Within HSE06, N on O's site in amorphous In-Ga-Zn oxide (In:Ga:Zn = 2:1:1) (at an O site originally bonded to Zn at 1.97 Å, In at 2.16 Å, In at 2.18 Å, In at 2.26 Å) (remark: a learned potential made the glass; not checked against measurements, and a related check on crystals missed; a single hole may be bound too weakly; one site in one model) is found to have a transition level below conduction band (+1/0) of 0.97 eV, a transition level below conduction band (0/-1) of 0.92 eV, a transition level above valence band (+1/0) of 1.42 eV and a transition level above valence band (0/-1) of 1.46 eV.

Within HISS, O_i in a-In2O3 (site whose q = 0 relaxed structure is a peroxide, In–O distances 2.16 and 2.22 Å to one O and 2.11, 2.33 and 2.53 Å to its partner) (remark: a learned potential made the glass; not checked against measurements, and a related check on crystals missed; one site in one model) is found to have a transition level below conduction band (0/-2) of 0.63 eV and a transition level above valence band (0/-2) of 2.29 eV.

the O-site N dopant in amorphous InGaZnO (In/Ga/Zn = 1/1/2) (fourfold O site in the pristine host, with Ga at 1.83 Å and Zn at 1.95, 1.97 and 2.05 Å) was studied in r2SCAN (remark: a learned potential made the glass; not checked against measurements, and a related check on crystals missed; a single hole may be bound too weakly; one site in one model), where its transition level below conduction band (0/-1) equals 0.86 eV and its transition level above valence band (0/-1) equals 0.54 eV.

substitutional N on the O site in amorphous In-Zn-O (In:Zn = 1:3) (site-averaged) was studied in DD-PBE0 (remark: a learned potential made the glass; not checked against measurements, and a related check on crystals missed; a single hole may be bound too weakly), where its transition level below conduction band (+1/0) equals 0.85 eV, its transition level below conduction band (0/-1) equals 1.03 eV, its transition level above valence band (+1/0) equals 1.91 eV and its transition level above valence band (0/-1) equals 1.74 eV.